Calculated properties

Ru_3 on the (101) surface of α-cristobalite SiO2 bearing 4.9 Cl atoms per nm²; r²SCAN+rVV10 (remark: this method missed its lab check; reactions weren't searched for, so a lower one may exist); energy of a form that breaks surface bonds, relative to the lowest intact form -1.80 eV